| formula | space group | system | theory | work function [eV] |
|---|---|---|---|---|
| monoclinic HfZrSe<sub>2</sub>Te<sub>2</sub> | No. 10 | 2D sheet, 1-layer slab | DFT (PBEsol) | 5.0 |